r²SCAN+rVV10 run on α-cristobalite SiO2(101) with 4.9 single silanols per nm², band of the O-H stretch of OH bonded to Hf and Si (one mode per cell) at the reacting site before the step Hf-O-H* + ZnEt2 → Hf-O-ZnEt* + C2H6 (earlier: HfCl4 binds at O-H and loses Cl as HCl, then H2O replaces the grafted group's Cl with OH, releasing HCl (three times)), 1.6 nm² cell finished: mean bond distance of the stretching bonds = 0.969 Å, k∥ (Cartesian, interatomic, along the bond) = 46.2 eV/Å²
r²SCAN+rVV10 run on β-Si₃N₄(0001) surface terminated with 6.0 NH₂ and 6.0 NH per nm², band of the antisymmetric N-H stretch of hydrogen-bonded NH2 bonded to Ru and Si (one mode per cell) at the reacting site after the step Ru(chd)(CO)3 → Ru(chd)(CO)2* + CO (chd = 1,3-cyclohexadiene), computational cell 1.5 nm² in area (remark: the product may have lower forms) finished: mean bond distance of the stretching bonds = 1.019 Å, k∥ (Cartesian, interatomic, along the bond) = 39.2 eV/Å², H···N hydrogen-bond length = 2.57 Å
r²SCAN+rVV10 run on p(2×2) buckled-dimer reconstruction of clean Si(100), band of the Mo-O stretch of O bonded to Mo and Si (one mode per cell) at the reacting site after the step MoO2Cl2 → MoO2Cl* + Cl*, computational cell 1.2 nm² in area (remark: the product may have lower forms) finished: mean bond distance of the stretching bonds = 1.912 Å, k∥ (Cartesian, interatomic, along the bond) = 16.9 eV/Å²
r²SCAN+rVV10 run on amorphous InGaZnO4 with 6.9 OH per nm², band of the O-H stretch of OH bonded to Al and In (one mode per cell) at the reacting site after the step O-H* + AlMe3 → O-AlMe2* + CH4, 1.2 nm² cell (remark: one small patch, and a learned potential made the glass; the product may have lower forms) finished: mean bond distance of the stretching bonds = 0.960 Å, k∥ (Cartesian, interatomic, along the bond) = 50.7 eV/Å²
DFT (PBEsol) run on OH-terminated α-Al₂O₃(0001) with 15.3 bridging OH nm⁻², band of the antisymmetric Al-C stretch of CH3 bonded to Al (the lower in wavenumber of 2 such; 2 modes per cell) at the reacting site after the step O-SiMe3* + Al2Me6 → O-Al2Me5* + SiMe4 (earlier: SiMe3(NMe2) binds at O-H and loses NMe2 as HNMe2), computational cell 1.4 nm² in area (remark: the product may have lower forms) finished: mean bond distance of the stretching bonds = 2.008 Å
r²SCAN+rVV10 run on hydroxylated (1̄11) surface of monoclinic HfO₂ with 2.3 terminal OH/nm² and 2.3 bridging OH/nm², band of the O-H stretch of OH bonded to two Hf (one mode per cell) at the reacting site after the step O-H* + RuCp2 → O-Ru(C5H5)* + CpH, computational cell 1.3 nm² in area (remark: the product may have lower forms) finished: mean bond distance of the stretching bonds = 0.964 Å, k∥ (Cartesian, interatomic, along the bond) = 47.9 eV/Å²
DFT (PBEsol) run on clean Mo(110), band of the Al-O stretch of O bonded to Al, C and two Mo (mixed with the rock of CH3 bonded to C; skeletal bend at Mo bonded to Al, 10 Mo and O; the lower in wavenumber of 2 such; one mode per cell) at the reacting site after the step AlMe2(OiPr) → AlMe(OiPr)* + Me*, computational cell 1.1 nm² in area (remark: the product may have lower forms) finished: mean bond distance of the stretching bonds = 1.897 Å
rev-vdW-DF2 run on θ-TaN(0001), with a full layer of NH in the places of the next N, band of the antisymmetric Ta-N stretch of NH bonded to three Ta (the lower in wavenumber of 2 such; 17 modes per cell), computational cell 0.9 nm² in area (remark: an idealized termination) finished: mean bond distance of the stretching bonds = 2.100 Å
r²SCAN+rVV10 run on clean Ru(0001), band of the Ru-C stretch of CH bonded to two C and Ru (mixed with the skeletal bend at CH bonded to two C and Ru; the higher in wavenumber of 2 such; one mode per cell) at the reacting site after the step RuCp2 → Ru(C5H5)* + C5H5*, computational cell 1.0 nm² in area (remark: the product may have lower forms) finished: mean bond distance of the stretching bonds = 2.172 Å, k∥ (Cartesian, interatomic, along the bond) = 5.2 eV/Å², band composition (share of the assigned motion) = 47 %